| Compound | Space group | Method | Theoretical electronic band gap [eV] |
|---|---|---|---|
| K3Na3SbAs2H3 | R3 | DSH | 2.07 |
| tetragonal SiS2 | I-42d | M06 | 5.02 |
| AgAl2AsSe2 | I-4m2 | HSE06 | 1.89 |
| Al2PSb | P3m1 | PBE0 | 1.56 |